DFT results

Mo2SSe3 (space group P3m1), under biaxial strain of -3% in the (0001) plane; HSE06@PBE; computed smallest direct gap 1.992 eV